r²SCAN on HSE06 geometries predicts that the N$_{\mathrm{O}}$–H$_{\mathrm{i}}$ pair in β-Ga$_{2}$O$_{3}$ (charge +1, spin 1/2, on the O site with 3 Ga at a mean 1.87 Å, about C1 symmetry, nucleus: O with 3 Ga at 1.84 to 1.94 Å, 2.95 Å from the atom with the most spin) (remark: this charge is never the stable one) has an eQV_zz/h at the ¹⁷O nucleus of 6.05 MHz and a spin density integrated over the atom's Voronoi cell of 0.028 electrons.
r²SCAN on HSE06 geometries predicts that N on O's site next to interstitial H in wurtzite ZnO in P63mc (charge +1, spin 1/2, about Cs symmetry, nucleus: O with 4 Zn at 1.91 to 2.00 Å, 3.23 Å from the atom with the most spin, mean of 2 alike) has an eQV_zz/h at the ¹⁷O nucleus of -0.80 MHz and a spin density integrated over the atom's Voronoi cell of 0.027 electrons.
r²SCAN on HSE06 geometries gives the C$_{\mathrm{O}}$–Va$_{\mathrm{O}}$ pair in HfZrO$_{4}$ in Pc (polar orthorhombic phase, Hf and Zr in alternate (001) planes, charge +3, spin 1/2, on the O site with 1 Hf and 2 Zr at a mean 2.11 Å and the O site with 2 Hf and 1 Zr at a mean 2.11 Å, about C1 symmetry, nucleus: O with 2 Hf at 2.13 to 2.28 Å and 2 Zr at 2.16 to 2.22 Å, 2.69 Å from the atom with the most spin) an eQV_zz/h at the ¹⁷O nucleus of -0.69 MHz and a spin density integrated over the atom's Voronoi cell of 0.040 electrons.
r²SCAN on HSE06 geometries gives the Hf$_{\mathrm{Si}}$–H$_{\mathrm{i}}$ pair in low quartz (SiO$_{2}$) (charge 0, spin 1/2, about C1 symmetry, nucleus: O with 1 Si at 1.60 Å and 1 Hf at 1.92 Å, 2.3 Å from the atom with the most spin) (remark: this charge is never the stable one) an eQV_zz/h at the ¹⁷O nucleus of -2.66 MHz and a spin density integrated over the atom's Voronoi cell of 0.042 electrons.
PBEsol on HSE06 geometries predicts that N on O's site in HfSiO4 in I41/amd (charge 0, spin 1/2, about Cs symmetry, nucleus: O with 1 Si at 1.63 Å and 2 Hf at 2.11 to 2.28 Å, 2.82 Å from the atom with the most spin, mean of 2 alike) (remark: the sign means little, as η is near 1) has an eQV_zz/h at the ¹⁷O nucleus of 2.49 MHz.
r²SCAN on HSE06 geometries predicts that the Mg$_{\mathrm{Al}}$–Va$_{\mathrm{O}}$ pair in alpha-Al$_{2}$O$_{3}$ (charge 0, spin 1/2, about C1 symmetry, nucleus: O with 4 Al at 1.87 to 1.98 Å, 3.26 Å from the atom with the most spin) has an eQV_zz/h at the ¹⁷O nucleus of 2.47 MHz and a spin density integrated over the atom's Voronoi cell of 0.047 electrons.
r²SCAN on HSE06 geometries predicts that a vacancy of O in HfO2 in Pca21 (charge -1, spin 1/2, on the O site with 4 Hf at a mean 2.18 Å, about C1 symmetry, nucleus: O with 3 Hf at 2.01 to 2.18 Å, 2.18 Å from the atom with the most spin) (remark: the electron may be partly the host's own) has an eQV_zz/h at the ¹⁷O nucleus of 1.78 MHz and a spin density integrated over the atom's Voronoi cell of 0.055 electrons.
r²SCAN on HSE06 geometries predicts that N$_{\mathrm{O}}$ in rock-salt MgO (charge +1, spin 1, about D3d symmetry, nucleus: O with 6 Mg at 2.08 to 2.11 Å, 2.98 Å from the atom with the most spin, mean of 6 alike) has an eQV_zz/h at the ¹⁷O nucleus of 0.23 MHz and a spin density integrated over the atom's Voronoi cell of 0.014 electrons.
r²SCAN on HSE06 geometries gives N$_{\mathrm{O}}$ in rutile SnO$_{2}$ (charge +2, spin 1/2, about C1 symmetry, nucleus: O with 1 N at 1.40 Å and 3 Sn at 2.20 to 2.44 Å, 1.4 Å from the atom with the most spin) (remark: this charge is never the stable one) an eQV_zz/h at the ¹⁷O nucleus of -13.0 MHz and a spin density integrated over the atom's Voronoi cell of 0.103 electrons.
PBEsol on HSE06 geometries predicts that Fe$_{\mathrm{Ga}}$ in InGaZnO$_{4}$ in P2/m (Ga and Zn ordered in rows, charge 0, spin 5/2, about Cs symmetry, nucleus: O with 1 Ga at 1.87 Å, 2 Zn at 1.98 Å and 1 Fe at 2.17 Å, 2.17 Å from the atom with the most spin) (remark: the sign means little, as η is near 1) has an eQV_zz/h at the ¹⁷O nucleus of -2.46 MHz.
r²SCAN on HSE06 geometries gives Cu$_{\mathrm{Ti}}$ in antiferrodistortive SrTiO$_{3}$ (charge -1, spin 1, about C1 symmetry, nucleus: O with 2 Ti at 1.95 to 2.00 Å and 2 Sr at 2.68 to 2.69 Å, 5.84 Å from the atom with the most spin, mean of 2 alike) (remark: some of the distortion may be the host's own) an eQV_zz/h at the ¹⁷O nucleus of -1.20 MHz and a spin density integrated over the atom's Voronoi cell of 0.014 electrons.
r²SCAN on HSE06 geometries predicts that the C$_{\mathrm{N}}$–H$_{\mathrm{i}}$ pair in sinoite (Si$_{2}$N$_{2}$O) (charge -1, spin 1/2, about C1 symmetry, nucleus: O with 2 Si at 1.60 to 1.64 Å, 2.34 Å from the atom with the most spin) (remark: this charge is never the stable one) has an eQV_zz/h at the ¹⁷O nucleus of -5.06 MHz and a spin density integrated over the atom's Voronoi cell of 0.050 electrons.
r²SCAN on HSE06 geometries predicts that Cr$_{\mathrm{In}}$ in cubic In$_{2}$O$_{3}$ (charge 0, spin 3/2, on the In site with 6 O at a mean 2.18 Å, about S6 symmetry, nucleus: O with 4 In at 2.13 to 2.22 Å, 4.09 Å from the atom with the most spin, mean of 6 alike) has an eQV_zz/h at the ¹⁷O nucleus of 1.33 MHz and a spin density integrated over the atom's Voronoi cell of 0.004 electrons.
r²SCAN on HSE06 geometries gives C$_{\mathrm{i}}$ in monoclinic ZrO$_{2}$ (charge +1, spin 1/2, about C1 symmetry, nucleus: O with 4 Zr at 2.10 to 2.26 Å, 2.57 Å from the atom with the most spin) (remark: this charge is never the stable one) an eQV_zz/h at the ¹⁷O nucleus of -0.94 MHz and a spin density integrated over the atom's Voronoi cell of 0.019 electrons.
r²SCAN on HSE06 geometries gives a vacancy of Ti in anatase TiO2 in I41/amd (charge -1, spin 1/2, about Cs symmetry, nucleus: O with 1 O at 1.31 Å and 2 Ti at 2.01 to 2.23 Å, 1.31 Å from the atom with the most spin) (remark: this charge is never the stable one; the state is in doubt) an eQV_zz/h at the ¹⁷O nucleus of -12.9 MHz and a spin density integrated over the atom's Voronoi cell of 0.420 electrons.